| Compound | Space group | Theory | Result |
|---|---|---|---|
| tetragonal In3Sn4 intermetallic | I4/mmm | DFT (r2SCAN) | electrons per atom (filled shells, In 5s) 1.4; band centre from the Fermi level (filled shells, In 5s) -4.45 eV; electrons per atom (filled shells, In 5p) 1.7; band centre from the Fermi level (filled shells, In 5p) -3.80 eV; electrons per atom (filled shells, Sn 5s) 1.7; band centre from the Fermi level (filled shells, Sn 5s) -6.49 eV |
| monoclinic K3Nd3P4S16 | C2/c | r2SCAN+rVV10 | electrons per atom (filled shells, K 3p) 6.0; band centre from the valence band top (filled shells, K 3p) -12.57 eV; electrons per atom (filled shells, Nd 5d) 1.8; electrons per atom (filled shells, P 3p) 2.8; electrons per atom (filled shells, S 3p) 4.6; band centre from the valence band top (filled shells, S 3p) -2.07 eV |
| rhombohedral cesium protactinium osmium oxide Cs2Pa3OsO12 | R-3m | DFT (r2SCAN) | electrons per atom (filled shells, Os 5d) 4.7; band centre from the Fermi level (filled shells, Os 5d) -6.43 eV; electrons per atom (filled shells, O 2p) 4.7; band centre from the Fermi level (filled shells, O 2p) -3.23 eV |
| Sc6GeP2Te3 | C2/m | DFT (r2SCAN) | electrons per atom (filled shells, Sc 3d) 1.8; band centre from the Fermi level (filled shells, Sc 3d) -2.79 eV; electrons per atom (filled shells, Ge 4s) 1.4; band centre from the Fermi level (filled shells, Ge 4s) -8.59 eV; electrons per atom (filled shells, Ge 4p) 3.4; band centre from the Fermi level (filled shells, Ge 4p) -2.07 eV |